ωB97M-V//r²SCAN+rVV10 run on amorphous SiO2 with 4.1 OH per 100 Å² of surface, reaction O-[C4H12NSi]* + Ru(EtCp)(NC4H4) → O-Ru(NC4H4)* + [C4H12NSi]EtCp (Ru(EtCp)(NC4H4) = (ethylcyclopentadienyl)(pyrrolyl)ruthenium) at a full inhibitor layer of bis(dimethylamino)dimethylsilane (bound by SiMe2(NMe2)2 + H* → SiC4H12N* + C2H7N; 2.1 per nm²), less one molecule per cell,, 1.45 nm² cell (remark: not checked against measurements; from a constrained structure, not a true saddle; one patch of a glass that a learned potential made; the reference layer relaxed to a lower form; the slab has a lower form) finished: transition-state level, with the zero of energy at the separated reactants = 3.97 eV, activation energy from the adsorbed state = 5.06 eV